{"compound": "hexagonal MoVTe4", "space_group": "No. 187", "system": "on the lattice of WMoTe4", "method": "rev-vdW-DF2", "remark": "doubtful", "average DOS within approximately ±0.2 eV of the Fermi level [states/eV per atom]": 0.293, "spin polarization near the Fermi level [%]": -14.44}
{"compound": "tetragonal CoPdB2", "space_group": "No. 119", "method": "r²SCAN", "average DOS within approximately ±0.2 eV of the Fermi level [states/eV per atom]": 0.281}
{"compound": "orthorhombic ScHfMg2Ca2Ge4", "space_group": "No. 38", "system": "+1.6% biaxial strain in the (001) plane", "method": "PBEsol", "average DOS within approximately ±0.2 eV of the Fermi level [states/eV per atom]": 0.362, "strain-induced change in total energy [meV/atom]": 4.652, "average in-plane normal stress (+ tensile, − compressive) [GPa]": 2.384}
{"compound": "rhombohedral FePt2Co", "space_group": "No. 166", "method": "SCAN", "average DOS within approximately ±0.2 eV of the Fermi level [states/eV per atom]": 0.817, "mean carrier speed at the Fermi energy [10⁵ m/s]": 4.108, "spin polarization near the Fermi level [%]": -59.83, "largest single-site spin moment (m_max) [Bohr magnetons]": 3.077}
{"compound": "monoclinic ordered Hf0.6Zr0.4N", "space_group": "No. 12", "system": "-2% uniaxial strain along [100]", "method": "PBE", "average DOS within approximately ±0.2 eV of the Fermi level [states/eV per atom]": 0.326, "strain-induced change in total energy [meV/atom]": 4.655, "uniaxial stress σ (positive in tension) [GPa]": -6.338}
{"compound": "hexagonal TeP2", "space_group": "No. 194", "method": "PBE", "average DOS within approximately ±0.2 eV of the Fermi level [states/eV per atom]": 0.555}
{"compound": "tetragonal Ni3PtGe4", "space_group": "No. 123", "method": "PBE", "average DOS within approximately ±0.2 eV of the Fermi level [states/eV per atom]": 0.531}
{"compound": "tetragonal VCaSrO4", "space_group": "No. 107", "method": "LDA", "average DOS within approximately ±0.2 eV of the Fermi level [states/eV per atom]": 0.326, "spin polarization near the Fermi level [%]": 79.03, "largest single-site spin moment (m_max) [Bohr magnetons]": 0.673}
{"compound": "cubic SnSb (tin antimonide)", "space_group": "No. 221", "system": "on the lattice of BiSb", "method": "PBEsol", "average DOS within approximately ±0.2 eV of the Fermi level [states/eV per atom]": 0.616, "mean carrier speed at the Fermi energy [10⁵ m/s]": 12.29}
{"compound": "Pd (palladium)", "method": "PBE", "average DOS within approximately ±0.2 eV of the Fermi level [states/eV per atom]": 2.249, "mean carrier speed at the Fermi energy [10⁵ m/s]": 2.749, "G_Hill [GPa]": 43.93, "E_VRH [GPa]": 121.2, "elastic modulus C11 [GPa]": 200.9, "elastic modulus C12 [GPa]": 151.9, "measured": "shear modulus = 44.1 GPa (polycrystal, 293 K), Young's modulus = 121 GPa (fcc, 293 K, dynamic), C11 = 222.13 GPa (single crystal, 293 K, ultrasonic), C12 = 176.04 GPa (fcc, single crystal, 300 K, adiabatic)"}
{"compound": "rhombohedral In3TiO6", "space_group": "No. 146", "method": "PBEsol", "average DOS within approximately ±0.2 eV of the Fermi level [states/eV per atom]": 0.318, "spin polarization near the Fermi level [%]": 46.81, "largest single-site spin moment (m_max) [Bohr magnetons]": 0.272}
{"compound": "TiMoGeSi3", "space_group": "C2", "system": "-2.25% biaxial strain in the (001) plane, other dimensions held", "method": "RPBE", "average DOS within approximately ±0.2 eV of the Fermi level [states/eV per atom]": 0.407, "strain-induced change in total energy [meV/atom]": 15.80, "average in-plane normal stress (+ tensile, − compressive) [GPa]": -8.251}